DFT results

According to harmonic transition-state theory on rev-vdW-DF2, the bond scission N2H4(a) → NH2NH(a) + H(a) on Ru(0001) with an ethylbenzene adlayer of 1.3 molecules/nm² (1.59 nm² cell, PhEt: ethylbenzene) (remark: this method missed its lab check on clean surfaces' barriers) has a 200 °C forward rate constant, log10(k/s⁻¹) of 6.5, a 300 °C forward rate constant, log10(k/s⁻¹) of 7.7, a 400 °C forward rate constant, log10(k/s⁻¹) of 8.6 and a log10 of the backward rate constant in site⁻¹ s⁻¹ at 300 °C and unit coverages of 0.2.

According to HSE06, a Si vacancy near the interface of SiO2 on Si(110) (8.6 Å into the Si from interface 1, at a site bonded to 4 Si) (remark: one site in one model) has a total spin magnetization in charge state -1 of 1 μ_B, a shortest Si-Si distance across the vacancy in charge state -1 of 2.76 angstrom and a largest Hirshfeld-projected spin on any one atom, an Si atom, charge state -1 of 0.27 μ_B.

According to HSE06 on r2SCAN geometries, a Zn atom (bonded to 4 O; to 5 O without the defect; 2.91 Å from the defect) at an O vacancy (charge 0; the missing O was bonded to 1 Ga and 3 Zn; nearest metals Zn at 1.4 Å, Zn at 1.6 Å, Zn at 2.0 Å, Ga at 2.5 Å and Zn at 2.9 Å) in a-In–Ga–Zn–O with cation ratio In:Ga:Zn = 1:3:6 (remark: such values missed their lab check; a learned potential made the glass) has a zinc-67 quadrupolar coupling C_Q of 42.8 MHz.

At the optB88-vdW//rev-vdW-DF2 level, the reaction Pt(acac)2* + H* → Pt(acac)* + Hacac* on Si-terminated PtSi(011) (axes b < a < c) (Hacac: acetylacetone (enol), acac: acetylacetonate) (remark: the same calculation in rev-vdW-DF2 missed its lab check; a much lower path may exist; DFT didn't follow the whole path) shows an energy barrier measured from the isolated adsorbed reactants of 1.33 eV.